Calculated properties

| crystal | symmetry | case | functional | result | experimental value |
|---|---|---|---|---|---|
| CdScAsS | #160 | - | sX-LDA | mean atomic volume 26.1 Å3/atom | - |
| Fe2CoGe | #123 | +1% biaxial strain parallel to (100), zero out-of-plane strain | PBEsol+DMFT | long-time d-shell moment in the paramagnet (maximum over sites) 2.056 μB; largest instantaneous d-shell magnetic moment 2.457 μB | - |
| Ca2ZnF6 | #164 | - | r2SCAN meta-GGA | ρ 4.113 g/cc; average nearest-neighbor distance 2.099 Å; lattice constant a 5.685 Å; c 3.744 Å; mean bond length between the Ca site and its 12 nearest neighbours 2.617 Å | - |
| ordered CaZnS1.5Se0.5 | #6 | - | HSE06 hybrid DFT | calculated lowest direct band-gap energy E_dir 2.623 eV | - |
| Y2In2GaN5 | #166 | -0.75% isotropic strain within the (10-10) plane | DFT (PBEsol) | softest optical mode frequency at q = 0 (negative if unstable) 55.56 cm⁻¹ | - |
| B1 zinc oxide | - | - | GW (G0W0@PBE) | calculated energy gap 2.20 eV | ZnO (hexagonal): band gap = 3.2 eV (300 K, direct) |
| Sc2Pd2Zn | #71 | - | r2SCAN+rVV10 | density of states within about 0.2 eV of the Fermi energy 0.622 states/eV per atom | - |
| TiPtZn | #129 | - | r2SCAN+SOC | formation energy per atom -0.58 eV/atom | - |